Computed values

According to DFT (r2SCAN), WCr8 (I4/mmm) has a density of states at the Fermi level of 0.15 per eV per atom.

At the DFT (r2SCAN) level, Ca2PdAl3 (P63/mmc) shows a Pd–Al nearest-neighbor distance of 2.73 Å and a Ca–Al nearest-neighbor distance of 3.20 Å.

At the DFT (r2SCAN) level, CoCr2SeS3 (Imm2) shows a DOS effective mass md* of the conduction band of 3.3 mₑ, an effective density of states in the conduction band at room temperature of 1.5e+20 per cm³, an E(next same-spin CB) − E(lowest CB) of 0.00 eV, an opposite-spin CB edge relative to the overall CB minimum of 0.46 eV, a mh of 0.73 mₑ and a mh* (DOS) of 1.0 mₑ.

According to r2SCAN+rVV10, CsCuPS4 (I4/mcm) has a DOS effective mass md* of the conduction band of 9.5 mₑ, an effective density of states in the conduction band at room temperature of 7.4e+20 per cm³, an E(next same-spin CB) − E(lowest CB) of 0.00 eV, a mh of 5.0 mₑ, a mh* (DOS) of 9.6 mₑ and a valence band effective density of states Nv at room temperature of 7.5e+20 per cm³.

According to DFT (r2SCAN), Pd6Au2Bi (C2/m) has a density of states at the Fermi level of 0.47 per eV per atom.

At the r2SCAN+U level, Na2CrMoO4 (P2/m) shows an average Bader charge of Na of 0.87 e, an average Bader charge of Cr of 1.82 e, an average Bader charge of Mo of 1.86 e and an average Bader charge of O of -1.35 e.

According to DFT (r2SCAN), Mg2Ir5ZnP2 (P4/mbm) has an imaginary part of the interband dielectric function at 0.5 eV of 94, an imaginary part of the interband dielectric function at 0.75 eV of 49, an imaginary part of the interband dielectric function at 1 eV of 27, an imaginary part of the interband dielectric function at 1.25 eV of 27, an imaginary part of the interband dielectric function at 1.5 eV of 19 and an imaginary part of the interband dielectric function at 2 eV of 15.

According to DFT (r2SCAN), La4Cu6MgS10 (P-1) has a calculated band gap Eg of 1.8 eV.